Simulation summary

crystal; symmetry; case; theory; remark; result
CaCu₂SiTe₄; I4̄2m; -; r²SCAN+D3(BJ)-ATM; -; formation energy per atom -0.46 eV per atom
Ga₃InSe₂Te₂; R3m; -; PBEsol+D3(BJ); doubtful: the gap is so narrow that the bands may be crossed or inverted; calculated min. direct gap 0.138 eV
GeNi₂Si₅Sr₂; Amm2; -; MACE-MPA-0 (machine-learned potential); -; formation energy per atom -0.46 eV per atom
InN₄Sc₂Y; P4/mmm; -; PBEsol; -; "G_VRH 129.7 GPa; Young's modulus (Voigt–Reuss–Hill average) 316.4 GPa; elastic stiffness constant C11 353.0 GPa; elastic stiffness constant C12 105.5 GPa; elastic stiffness constant C13 107.3 GPa"
ordered Si₀.₅Sn₀.₅; Cm; -; r2SCAN; without LO-TO splitting; highest-frequency Γ mode without LO–TO splitting 458 cm^-1
As₃Ga₂In₂P; R3m; at 2 GPa; r2SCAN; -; change in cell volume -2.831 %
Al₂V; Cmmm; on the lattice of TiAl2; LDA; -; electronic density of states near the Fermi level (within about 0.2 eV) 0.791 states/eV per atom
AsLi₂Ni₄P₃; Amm2; -; LDA; doubtful: it includes the strain energy of another functional's geometry; mixing energy relative to LiNi₂P₂ and LiNi₂As₂ in the I4/mmm structure 8.573 meV per atom